DFT (PBE) gives the (110) surface of Mg2PtAg (P4/mmm) (8.8 Å film) a work function of 4.04 eV.
DFT (PBEsol) predicts that the (110) surface of W2CoNi (Pmmm) (6.4 Å film) has a work function of 5.20 eV.
DFT (PBEsol) predicts that the VRuSi(110) surface (F$\bar{4}$3m) (10.0 Å film) has a work function of 4.23 eV.
DFT (PBE) gives the CoNiSi$_4$(101) surface (P4/mmm) (12.3 Å film) a work function of 4.90 eV.
PBEsol+SOC predicts that the ScNb(11$\bar{2}$0) surface (P$\bar{6}$m2) (4.6 Å film) has a work function of 3.34 eV.
DFT (PBEsol) predicts that a sheet of TiSnSe4 (P2/m) (2 layers) has a work function of 5.78 eV.
r²SCAN+rVV10 gives the (010) surface of W3GeSi5 (Fmm2) (13.8 Å film) a work function of 4.39 eV.
DFT-LDA gives the (100) surface of GaSb (I-4m2) (8.2 Å film) a work function of 4.75 eV. As measured, GaSb (F-43m) has a work function of 4 eV (single crystal, (100) face, p-type).
DFT (PBE) gives a (001)-cut slab of TiRuSi (about 7 Å thick (on the ordered crystal's own axes)) a work function of 3.63 eV.
r2SCAN meta-GGA predicts that the (001) surface of alpha-Sr2CrO4 (I4/mmm) (19.1 Å film) has a work function of 3.16 eV.
DFT-LDA predicts that the (010) surface of CaHfPt2 (Amm2) (8.5 Å film) has a work function of 3.84 eV.
r²SCAN+D3(BJ)-ATM+SOC predicts that a (110) film of HfSi2 (about 11 Å thick) has a work function of 3.18 eV.
vdW-DF2 gives a (0001)-cut slab of nickel (about 10 Å thick, with Au for the outermost Ni) a work function of 5.05 eV.
vdW-DF predicts that an atomically thin sheet of 1T-titanium(IV) selenide (2 layers) has a work function of 5.39 eV.
HSE06 hybrid DFT gives the (100) surface of OsSb2 (Pnnm) (8.9 Å film) a work function of 4.91 eV.
DFT-LDA gives a (111)-cut slab of nickel diarsenide (about 10 Å thick) a work function of 4.80 eV.
RPBE predicts that the (111) surface of fcc La (Fm-3m) (11.8 Å film) has a work function of 3.16 eV. In experiments on La (phase not stated), the work function is 3.3 eV (thermionic).
DFT (PBE) predicts that a (0001)-cut slab of TaCo$_3$ (about 10 Å thick, with Al for the outermost Co) (remark: doubtful) has a work function of 4.05 eV.
DFT (PBE) gives the Co$_2$InSb(100) surface (C2/m) (18.1 Å film) a work function of 3.99 eV.
DFT (PBEsol) gives the TiMoC(11$\bar{2}$0) surface (P3m1) (6.0 Å film) a work function of 3.58 eV.
optB86b-vdW predicts that the (0001) surface of Nb2WMo2 (R-3m) (13.8 Å film) has a work function of 4.09 eV.
DFT (PBE) predicts that the CoNiGeSi(010) surface (Pmc2$_1$) (17.3 Å film) has a work function of 4.00 eV.
DFT (PBE) predicts that the Ti$_2$CSi(100) surface (P2$_1$/m) (9.3 Å film) has a work function of 3.50 eV.
DFT (PBE) gives the Ni$_2$Cu$_3$(10$\bar{1}$1) surface (R$\bar{3}$m) (8.7 Å film) a work function of 4.62 eV.